Calculated properties

[ωB97M-V//ωB97X-D3(BJ)] the gas-phase reaction NH3 + SiF(OSiH3)3 → HF + Si(NH2)(OSiH3)3, second reactant: a molecular model of a fluoride; surface modeled: silica: ratio of the Eckart tunneling-corrected to the uncorrected rate constant for the highest TS at 100 °C = 1, ratio of the Eckart tunneling-corrected to the uncorrected rate constant for the highest TS at 200 °C = 1, ratio of the Eckart tunneling-corrected to the uncorrected rate constant for the highest TS at 300 °C = 1, ratio of the Eckart tunneling-corrected to the uncorrected rate constant for the highest TS at 400 °C = 1
[ωB97M-V//ωB97X-D3(BJ)] vapor-phase conversion of NbBr5 to Nb(N(CH3)2)Br4 by ligand exchange with SiH3N(CH3)2 (byproduct SiH3Br): ratio of the Eckart tunneling-corrected to the uncorrected rate constant for the highest TS at 100 °C = 1, ratio of the Eckart tunneling-corrected to the uncorrected rate constant for the highest TS at 200 °C = 1, ratio of the Eckart tunneling-corrected to the uncorrected rate constant for the highest TS at 300 °C = 1, ratio of the Eckart tunneling-corrected to the uncorrected rate constant for the highest TS at 400 °C = 1
[ωB97M-V//ωB97X-D3(BJ)] the gas-phase ligand exchange MoO2Cl2 + SiH2I2 → MoO2ClI + SiH2ClI: ratio of the Eckart tunneling-corrected to the uncorrected rate constant for the highest TS at 100 °C = 1, ratio of the Eckart tunneling-corrected to the uncorrected rate constant for the highest TS at 200 °C = 1, ratio of the Eckart tunneling-corrected to the uncorrected rate constant for the highest TS at 300 °C = 1, ratio of the Eckart tunneling-corrected to the uncorrected rate constant for the highest TS at 400 °C = 1
[ωB97M-V//ωB97X-D3(BJ)] gas-phase reaction Si(CH3)3(OCH3) + cyclo[OSiH2OSiH2OSiH2OSiH2] → Si(CH3)3(OSiH2OSiH2OSiH2OSiH2OCH3), second reactant: a molecular model of a siloxane ring of four Si; surface modeled: silica: ratio of the Eckart tunneling-corrected to the uncorrected rate constant for the highest TS at 100 °C = 1, ratio of the Eckart tunneling-corrected to the uncorrected rate constant for the highest TS at 200 °C = 1, ratio of the Eckart tunneling-corrected to the uncorrected rate constant for the highest TS at 300 °C = 1, ratio of the Eckart tunneling-corrected to the uncorrected rate constant for the highest TS at 400 °C = 1
[ωB97M-V//ωB97X-D3(BJ)] gas-phase ligand-exchange reaction GaF3 + BH3 → GaHF2 + BH2F: ratio of the Eckart tunneling-corrected to the uncorrected rate constant for the highest TS at 100 °C = 1, ratio of the Eckart tunneling-corrected to the uncorrected rate constant for the highest TS at 200 °C = 1, ratio of the Eckart tunneling-corrected to the uncorrected rate constant for the highest TS at 300 °C = 1, ratio of the Eckart tunneling-corrected to the uncorrected rate constant for the highest TS at 400 °C = 1
[ωB97M-V//ωB97X-D3(BJ)] gas-phase ligand exchange WOCl4 + Al(N(CH3)2)3 → WO(N(CH3)2)Cl3 + Al(N(CH3)2)2Cl: ratio of the Eckart tunneling-corrected to the uncorrected rate constant for the highest TS at 100 °C = 1, ratio of the Eckart tunneling-corrected to the uncorrected rate constant for the highest TS at 200 °C = 1, ratio of the Eckart tunneling-corrected to the uncorrected rate constant for the highest TS at 300 °C = 1, ratio of the Eckart tunneling-corrected to the uncorrected rate constant for the highest TS at 400 °C = 1
[ωB97M-V//ωB97X-D3(BJ)] the gas-phase silylation SiCl4 + SiH4 → SiH3SiCl3 + HCl: ratio of the Eckart tunneling-corrected to the uncorrected rate constant for the highest TS at 100 °C = 2, ratio of the Eckart tunneling-corrected to the uncorrected rate constant for the highest TS at 200 °C = 1.5, ratio of the Eckart tunneling-corrected to the uncorrected rate constant for the highest TS at 300 °C = 1.3, ratio of the Eckart tunneling-corrected to the uncorrected rate constant for the highest TS at 400 °C = 1.2
[ωB97M-V//ωB97X-D3(BJ)] gas-phase ligand exchange MoO2Cl2 + Al(N(CH3)2)3 → MoO2(N(CH3)2)Cl + Al(N(CH3)2)2Cl: ratio of the Eckart tunneling-corrected to the uncorrected rate constant for the highest TS at 100 °C = 1, ratio of the Eckart tunneling-corrected to the uncorrected rate constant for the highest TS at 200 °C = 1, ratio of the Eckart tunneling-corrected to the uncorrected rate constant for the highest TS at 300 °C = 1, ratio of the Eckart tunneling-corrected to the uncorrected rate constant for the highest TS at 400 °C = 1
[ωB97M-V//ωB97X-D3(BJ)] gas-phase protolysis Pt(CH3)2(cod) + CH3OH → Pt(CH3O)(CH3)(cod) + CH4, cod: 1,5-cyclooctadiene: ratio of the Eckart tunneling-corrected to the uncorrected rate constant for the highest TS at 100 °C = 4.4, ratio of the Eckart tunneling-corrected to the uncorrected rate constant for the highest TS at 200 °C = 2.3, ratio of the Eckart tunneling-corrected to the uncorrected rate constant for the highest TS at 300 °C = 1.7, ratio of the Eckart tunneling-corrected to the uncorrected rate constant for the highest TS at 400 °C = 1.5
[ωB97M-V//ωB97X-D3(BJ)] gas-phase abstraction reaction of WOCl4 with CH3 to give WOCl3 and CH3Cl: ratio of the Eckart tunneling-corrected to the uncorrected rate constant for the highest TS at 100 °C = 1.1, ratio of the Eckart tunneling-corrected to the uncorrected rate constant for the highest TS at 200 °C = 1.1, ratio of the Eckart tunneling-corrected to the uncorrected rate constant for the highest TS at 300 °C = 1, ratio of the Eckart tunneling-corrected to the uncorrected rate constant for the highest TS at 400 °C = 1
[ωB97M-V//ωB97X-D3(BJ)] the gas-phase protolysis Rh(acac)3 + HCl → Rh(acac)2Cl + Hacac, Hacac: acetylacetone (enol), acac: acetylacetonate: ratio of the Eckart tunneling-corrected to the uncorrected rate constant for the highest TS at 100 °C = 1, ratio of the Eckart tunneling-corrected to the uncorrected rate constant for the highest TS at 200 °C = 1, ratio of the Eckart tunneling-corrected to the uncorrected rate constant for the highest TS at 300 °C = 1, ratio of the Eckart tunneling-corrected to the uncorrected rate constant for the highest TS at 400 °C = 1
[ωB97M-V//ωB97X-D3(BJ)] the gas-phase reaction HfCl4 + SiH3OSiOSiH3 → Hf(SiCl(OSiH3)2)Cl3, second reactant: a molecular model of a twofold Si, which is a silylene; surface modeled: silica: ratio of the Eckart tunneling-corrected to the uncorrected rate constant for the highest TS at 100 °C = 1, ratio of the Eckart tunneling-corrected to the uncorrected rate constant for the highest TS at 200 °C = 1, ratio of the Eckart tunneling-corrected to the uncorrected rate constant for the highest TS at 300 °C = 1, ratio of the Eckart tunneling-corrected to the uncorrected rate constant for the highest TS at 400 °C = 1